Calculations on cubic hafnium oxide with r²SCAN yield an electron effective mass of 0.85 m0.

With PBEsol, we obtain for Cs2PdF6 (#225) (uniaxially strained by +1% along [111]) an electron effective mass of 3.13 m0.

With r2SCAN+D3(BJ), we obtain for CsHgAs3O6 (#146) an electron effective mass of 1.00 m0.

With AM05, we obtain for Pb3LaTa3O12 (#160) an electron effective mass of 0.64 m0.

Calculations on ZrSnGe3SiN8 (#6) with rSCAN yield an electron effective mass of 0.30 m0.

With PW91, we obtain for ordered Sc0.5Al0.5N (#8) an electron effective mass of 1.03 m0.

Calculations on Ga2B2N3P (Cm) (on the lattice of Al2B2N3P) with RPBE yield an electron effective mass of 0.37 m0.

Calculations on tin carbide (#186) with LAK yield an electron effective mass of 0.12 m0.

With PBE, we obtain for SiGe5P8 (Cc) (remark: doubtful: the gap is so narrow that the bands may be inverted) an electron effective mass of 0.32 m0.

Calculations on Pb3Ti2SnO9 (#8) (+4.5% shear, axes [001] and [010]) with r²SCAN (remark: doubtful) yield an electron effective mass of 1.84 m0.

Calculations on MgZn4S5 (R3m) with LDA yield an electron effective mass of 0.18 m0.

With revPBE, we obtain for zinc aluminate spinel (-1.5% equibiaxial strain in (001)) an electron effective mass of 0.35 m0.

With GFN1-xTB (tight binding), we obtain for a two-dimensional structure of W2Mo2S5Se3 (ΔL/L_0 = +3.6% along the in-plane direction orthogonal to a shortest lattice vector, other dimensions clamped) an electron effective mass of 0.49 m0.

With LDA, we obtain for InGa2PAs2 (#44) (-1% equibiaxial strain in (001)) an electron effective mass of 0.03 m0.

Calculations on sodium bromide (#221) (lattice fixed to that of NaCl) with PW91 yield an electron effective mass of 0.27 m0.

Calculations on zinc silicon nitride (#160) (at 15 gigapascals) with LDA yield an electron effective mass of 0.45 m0.

Calculations on ordered Sn1.5Ge1.5N4 (#174) (uniaxially strained by +2% along [1-100]) with PBE yield an electron effective mass of 0.17 m0.

With LDA, we obtain for HfGe2SiO8 (#47) an electron effective mass of 0.34 m0.

With LDA, we obtain for K4ZnBiAs (#160) an electron effective mass of 0.20 m0.

Calculations on LaSnAlTiO6 (#216) (uniaxially strained by +1% along [111]) with SCAN (remark: doubtful: the cell isn't fully relaxed) yield an electron effective mass of 1.45 m0.

With LDA, we obtain for YTaBr7Cl (#1) (+2.4% equibiaxial strain in (100)) an electron effective mass of 1.40 m0.

Calculations on Sn3GeSi2N8 (#6) (uniaxially strained by +2% along [001]) with PBE yield an electron effective mass of 0.23 m0.

Calculations on HfTiZr2O8 (Immm) with PBE (remark: doubtful) yield an electron effective mass of 1.33 m0.

Calculations on SnSi5 (#11) (+1% equibiaxial strain in (001)) with PBEsol (remark: doubtful: the gap is so narrow that the bands may be inverted) yield an electron effective mass of 0.33 m0.

With PBE, we obtain for MnGeO4 (#65) (+2% equibiaxial strain in (001)) an electron effective mass of 0.41 m0.

Calculations on SbScS2Te (Imm2) with PBEsol yield an electron effective mass of 0.64 m0.

Calculations on MgZn2O3 (#44) with vdW-DF-cx yield an electron effective mass of 0.23 m0.

Calculations on ordered Zr0.25Ti0.75O2 (#10) (-3% equibiaxial strain in (100)) with PBEsol (remark: doubtful) yield an electron effective mass of 0.86 m0.

Calculations on Pb2HfZrO6 (#160) (-1.2% equibiaxial strain in (11-20)) with vdW-DF-cx yield an electron effective mass of 0.35 m0.

Calculations on SiC3O8 (#156) with revPBE yield an electron effective mass of 0.79 m0.

With PBE, we obtain for Li2TaAsO6 (#146) (-1.2% equibiaxial strain in (0001)) an electron effective mass of 0.74 m0.

With r²SCAN, we obtain for GaScO3 (#167) an electron effective mass of 0.42 m0.